We ran PBEsol ΔSCF on r2SCAN+rVV10 geometries on an O atom (in HORu; bonded to H and Ru; accepting an H bond from O) of the adsorbed product of the step O-Ru(C5H5)* + H2O + H2O → O-Ru(OH)* + CpH + H2O (earlier: RuCp2 binds at O-H and loses Cp as CpH) on α-cristobalite SiO2(101) slab with single (Q3) silanols at a coverage of 4.9 nm⁻² (coverage 0.61 × 10¹⁴ cm⁻²) (remark: its lab check passed, but had no case like this; the product may have lower forms) and found that its core-level O 1s binding energy (from the vacuum level of the adsorbate-free surface, calibrated to one measured line) is 537.09 eV and its core-level O 1s binding-energy shift (relative to the substrate's own line) is -0.85 eV.

We ran HSE06 on r2SCAN geometries on an O atom (bonded to 2 Ga and 2 Zn; 4.00 Å from the defect) at an O vacancy (charge +2; the missing O was bonded to 1 In, 1 Ga and 1 Zn; nearest metals Zn at 2.5 Å, In at 2.8 Å, Ga at 2.9 Å, Ga at 3.2 Å and Zn at 3.3 Å) in amorphous In-Ga-Zn-O (In:Ga:Zn = 1:2:1) (remark: such values missed their lab check; a learned potential made the glass) and found that its quadrupole coupling C_Q of ¹⁷O is -2.13 MHz.

We ran DFT (r2SCAN) on Mg on Ga's site with added H near the interface of Si3N4 on the polar faces of GaN (0.9 Å into the GaN from interface 1, the Ga face, (0001), of GaN against Si3N4) (remark: one site in one model; its depth differs with its charge; not checked against measurements) and found that its binding energy (positive if bound) relative to a free H atom (charge 0 before and after) is 4.58 eV, its binding energy (positive if bound) relative to a free H atom (Fermi level at the VBM of GaN) is 4.58 eV, its binding energy (positive if bound) relative to a free H atom (Fermi level at mid-gap of GaN) is 3.96 eV and its binding energy (positive if bound) relative to a free H atom (Fermi level at the CBM of GaN) is 2.78 eV.

When an O atom (bonded to 1 Ga and 3 Zn at 1.84 to 2.09 Å) in amorphous Ga-Zn oxide (Ga:Zn = 1:2) (defect-free, quenched sample 7) is calculated with LAK on r2SCAN geometries (remark: such values missed their lab check; a learned potential made the glass), the quadrupole coupling C_Q of ¹⁷O is 3.31 MHz.

When aluminum as a solute on the (111) face of elemental rhodium (space group Fm-3m, No. 225) (unreconstructed stepped (332) surface with 12.3 Å wide terraces separated by close-packed, {111}-microfaceted B steps, one Al every 8.0 Å along the step direction) is calculated with RPBE on rescaled PBEsol geometries (remark: the same calculation in r2SCAN+rVV10 missed its lab check), the binding energy to the step (from its best terrace site to its best step site, positive if it gathers at steps) is 0.10 eV, the change in the step energy per length (on moving the Al from the terrace to the step) is -13 meV/Å, the log10 of the ratio of its best step site's occupancy to its best terrace site's (dilute Boltzmann estimate at 25 °C) is 1.8, the log10 of the ratio of its best step site's occupancy to its best terrace site's (dilute Boltzmann estimate at 200 °C) is 1.1 and the log10 of the ratio of its best step site's occupancy to its best terrace site's (dilute Boltzmann estimate at 400 °C) is 0.8.

When the product complex of the gas-phase oxygen transfer Ir(CH2CHCH2)(CO)2 + N2O → IrO(CH2CHCH2)(CO)2 + N2 (2S+1 = 1) is calculated with ωB97X-D3(BJ) (remark: spin-contaminated), the N-O distance (bond that the reaction breaks) is 3.46 Å, the N-O Mayer bond order (bond that the reaction breaks) is 0.00, the Ir-O distance (bond that the reaction forms) is 2.01 Å and the Ir-O Mayer bond order (bond that the reaction forms) is 0.82.

We ran r2SCAN on HSE06 geometries on a Mg–Cl defect pair (Mg(Al)–Cl(O)) in alpha-aluminum(III) oxide (space group R-3c, No. 167) (+1 charge state, S = 1/2, symmetry close to C1) (remark: this charge is never the stable one) and found that its net spin on all the Al atoms is -0.02 electrons, its net spin on all the Cl atoms is 0.01 electrons, its net spin on all the Mg atoms is 0.00 electrons and its net spin on all the O atoms is 1.01 electrons.

We ran binary-encounter-Bethe (BEB) theory on G0W0 levels//ωB97X-D3(BJ) on gaseous YCl2(NiPr2) (name: dichloro(diisopropylamido)yttrium) (remark: not checked against measurements) and found that its electron-impact ionization rate coefficient (Maxwellian electrons, kT = 2 eV) is 8.7e-16 m³/s, its electron-impact ionization rate coefficient (Maxwellian electrons, kT = 3 eV) is 6.9e-15 m³/s, its electron-impact ionization rate coefficient (Maxwellian electrons, kT = 5 eV) is 4.4e-14 m³/s and its electron-impact ionization rate coefficient (Maxwellian electrons, kT = 10 eV) is 2.2e-13 m³/s.

When an O atom (neighbours Ga at 1.86 Å (which has 4 O), In at 2.25 Å (4 O), Zn at 2.25 Å (4 O), In at 2.29 Å (6 O); 2.45 Å from the defect) at an O vacancy (charge 0; the missing O was bonded to 1 In, 1 Ga and 1 Zn; nearest metals Ga at 1.5 Å, In at 1.7 Å, Zn at 2.0 Å, Ga at 3.1 Å and Zn at 3.5 Å) in amorphous In-Ga-Zn oxide (In:Ga:Zn = 2:1:1) (1 eV broadening, energy scale calibrated to ZnO's measured peak) is calculated with LAK with a full core hole on r2SCAN geometries (remark: not checked against measurements; a learned potential made the glass), the peak cross-section of the O K-edge absorption (1st of 2 peaks) is 1.20 Mb and the peak cross-section of the O K-edge absorption (2nd of 2 peaks) is 0.39 Mb.

When the surface reaction Si2H6* → SiH3SiH2* + H* on silicon-terminated CoSi2(111) precovered with 3.4 acac/nm² (1.49 nm² cell, acac: acetylacetonate) is calculated with rev-vdW-DF2 (remark: this method missed its lab check on clean surfaces' barriers; the layer has a lower arrangement that the search missed; the surface itself rearranges; the layer rearranges into a higher form than its reference, and a lower one may exist), the activation barrier from the adsorbed reactant is 0.99 eV and the energy of the transition state relative to the gas-phase reactant is 0.73 eV.

We ran rev-vdW-DF2 on the band of the symmetric C-H stretch of CH3 bonded to O (one mode per cell) at the reacting site before the step OMe* → H2C=O* + H* (earlier: OMe is adsorbed alone) on uncovered (110) face of molybdenum (cell covering 1.1 square nanometres) (remark: not checked against measurements) and found that its infrared intensity (per cell, field normal to the surface) is 18 km/mol.

We ran optB86b-vdW on r2SCAN geometries on a substitutional In impurity at the Si site (In(Si)) in tantalum disilicide (space group P6_222, No. 180) (chemical-potential range limited by precipitation of the pure elements or by vacancies forming spontaneously, without other compounds as competing phases) (remark: not checked against measurements) and found that its solution energy (Ta-rich, In from bulk In) is 1.18 eV and its solution energy (Si-rich, In from bulk In) is 1.86 eV.

When the gas-phase ligand exchange NbH3Cp2 + Al(CH3)3 → NbH3(CH3)Cp + Al(CH3)2Cp is calculated with transition-state theory with Eckart tunneling on ωB97M-V//ωB97X-D3(BJ) (remark: not checked against measurements; one step's saddle wasn't found in DFT), the log10 of the reaction probability per collision (100 °C, high-pressure limit) is -28.0, the log10 of the reaction probability per collision (200 °C, high-pressure limit) is -23.1, the log10 of the reaction probability per collision (300 °C, high-pressure limit) is -20.1 and the log10 of the reaction probability per collision (400 °C, high-pressure limit) is -17.9.

We ran ωB97M-V/SMD//B3LYP-D4 on the NH3-facilitated splitting of the Si–N linkage of Si(NHSiH3)2(NH2)-NHSiH3 (a molecular model of silicon nitride) by water in aqueous media (3 extra explicit H2O, [etchant] = 1 M, associative pathway) (remark: this method missed its lab check; ωB97M-V's Si-N barriers are far below those from measured etch rates) and found that its Gibbs energy barrier at 25 °C (largest rise from the reactants or any minimum reached first) is 69.9 kJ/mol, its log10 of the Eyring rate per bond in s⁻¹ (25 °C, 1 mol/L of etchant) is 0.5 and its log10 of the second-order Eyring rate constant per bond in L mol⁻¹ s⁻¹ (25 °C, dilute limit) is 0.5.

When a Ga atom (bonded to 4 O; 3.67 Å from the defect) at an O vacancy holding one H (charge +1; as H on metal; the missing O was bonded to 4 In; nearest metals In at 2.0 Å, In at 2.3 Å, In at 2.4 Å, In at 2.5 Å and In at 3.3 Å) in amorphous In-Ga oxide (In:Ga = 2:1) is calculated with DFT (r2SCAN) (remark: not checked against measurements; a learned potential made the glass; includes a lasting rearrangement of the glass; without the cell's charged background, about 0.2 eV higher per unit of positive charge; with the core hole its sign may differ), the initial-state Ga 1s binding-energy shift (relative to its element's mean in the defect-free film) is -0.18 eV and the initial-state Ga 1s binding-energy shift (relative to the same atom without the defect) is 0.03 eV.

When a C atom (in CH3O; bonded to 3 H and O) of reacted MeOH (split into CH3O (on Ta) and H (on Ta)) on bare θ-TaN(0001), ending in Ta (coverage 1.12 × 10¹⁴ cm⁻²) is calculated with r2SCAN ΔSCF on r2SCAN+rVV10 geometries (remark: its lab check passed, but had no case like this; the surface is metastable, as it has a lower form; other products may be lower), the core-level C 1s binding energy (from the Fermi level, calibrated to one measured line) is 286.46 eV.

When the reaction AlH(CH3)2* → AlH(CH3)* + CH3* on Al/Ni-terminated NiAl(110) precovered with 7.5 CH3 per nm² (0.94 nm² cell) is calculated with optB88-vdW//rev-vdW-DF2 (remark: the same calculation in rev-vdW-DF2 missed its lab check on clean surfaces' barriers; the barrier may be far too high, as the path may not begin at the reactant's lowest pose; counts from the reactant's rearranged layer; the top may be too high, as its layer is in a higher form than the reactant's), the energy of the transition state relative to the gas-phase reactant is -0.30 eV and the energy of the transition state less that on the clean surface, both relative to the gas is 0.99 eV.

We ran DFT (r2SCAN) on S in an interstitial position (S(i)) in titanium (space group P6_3/mmc, No. 194) (preferred site, S with 6 Ti nearest neighbors, H2S as S source and H2 as by-product) (remark: not checked against measurements) and found that its solution energy (without zero-point energy) is -1.85 eV and its solution energy (with zero-point energy) is -1.92 eV.

We ran HSE06 on r2SCAN geometries on an O atom (bonded to 1 Ga and 2 Zn; 3.98 Å from the defect) at an O vacancy (charge +2; the missing O was bonded to 2 Ga and 1 Zn; nearest metals Ga at 3.0 Å, Zn at 3.0 Å, Ga at 3.0 Å, Ga at 3.0 Å and Ga at 3.7 Å) in amorphous Ga-Zn-O with Ga:Zn = 1:1 (remark: such values missed their lab check; a learned potential made the glass; includes a lasting rearrangement of the glass) and found that its quadrupole coupling C_Q of ¹⁷O is 4.73 MHz.

We ran PBE0-D3(BJ) on r2SCAN+rVV10 geometries on the reaction Si-C + H2 → Si-H + H-C of one molecule with one Si-C bond in hydrogenated amorphous silicon carbonitride (SiCN:H) with 21% H (modelled as Si46N32C26H28) (at one 1.91 Å bond picked as typical, with the attacked Si bonded to 2 N and 2 C, and the leaving C to 1 H and 3 Si at angles of 97°, 112° and 127° to the bond) (remark: not checked against measurements; the glass is a bond-switching model; this glass's gap and easiest reactions may be those of defects) and found that its energy of the molecule beside the bond before it reacts (relative to the free gas and the empty glass) is -0.12 eV.

We ran r2SCAN+rVV10 on a free-standing (001) film of 6 cation layers cut from monoclinic (P21/c) ZrO2 (2×1 cell, bare, doped with 1 Hf for Zr per 54 Å² cell, dopants in the outermost cation layer) (remark: not checked against measurements) and found that its mean change on doping in the bond vectors of cation layer 1 (counted from the face near the dopants) is 0.03 Å, its mean change on doping in the bond vectors of cation layer 2 (counted from the face near the dopants) is 0.02 Å, its mean change on doping in the bond vectors of cation layer 3 (counted from the face near the dopants) is 0.00 Å, its mean change on doping in the bond vectors of cation layer 4 (counted from the face near the dopants) is 0.00 Å, its mean change on doping in the bond vectors of cation layer 5 (counted from the face near the dopants) is 0.00 Å and its mean change on doping in the bond vectors of cation layer 6 (counted from the face near the dopants) is 0.00 Å.

When an O vacancy with added 2 H near the interface of La-doped HfO2/SiO2 on Si(001) (first SiO2/HfO2 interface (no. 2), 0.2 Å into the amorphous HfO2) is calculated with HISS (remark: one site in one model; one charge is only metastable; the passivant doesn't stay bonded at the defect; its depth differs with its charge; the same calculation in HSE06 missed its lab check), the transition level above valence band of Si (+4/+3) is 1.84 eV and the transition level above valence band of Si (+3/+2) is -0.86 eV.

We ran DD-PBE0 on HSE06 geometries on a P–Mn defect pair (P(N)–Mn(Ga)) in wurtzite gallium mononitride (charge +2, spin 1, about C3v symmetry, nucleus: Mn with 3 N at 1.80 Å and 1 P at 2.16 Å, part of the defect and with the most spin) and found that its net spin on the atom (in its Voronoi cell) is 2.186 electrons.

When adsorbed ZrF3 on ZrSi2(021) (axes c < a < b) with Si termination is calculated with RPBE//rev-vdW-DF2 (remark: the same calculation in rev-vdW-DF2 missed its lab check on binding energies), the harmonic free energy of adsorption at 10 Pa (200 °C) is -0.63 eV, the harmonic free energy of adsorption at 10 Pa (300 °C) is -0.35 eV and the harmonic free energy of adsorption at 10 Pa (400 °C) is -0.08 eV.